First-principles data

We ran binary-encounter-Bethe (BEB) theory on G0W0 levels//ωB97X-D3(BJ) on gaseous MoFCl5 (name: pentachlorofluoromolybdenum) (remark: not checked against measurements) and found that its Maxwellian EII rate coefficient at kT_e = 2 eV is 3.8e-16 m³/s, its Maxwellian EII rate coefficient at kT_e = 3 eV is 3.8e-15 m³/s, its Maxwellian EII rate coefficient at kT_e = 5 eV is 2.8e-14 m³/s and its Maxwellian EII rate coefficient at kT_e = 10 eV is 1.5e-13 m³/s. When an O atom (bonded to 3 In; 3.15 Å from the defect) at an O vacancy (charge +2; the missing O was bonded to 3 In; nearest metals In at 2.2 Å, In at 2.3 Å, In at 2.5 Å, In at 3.4 Å and In at 3.4 Å) in amorphous indium-gallium oxide (2:1 In:Ga) is calculated with DFT (r2SCAN) (remark: such values missed their lab check; a learned potential made the glass), the ¹⁷O quadrupole coupling constant (C_Q) is -3.20 MHz and the quadrupole asymmetry parameter η is 0.55.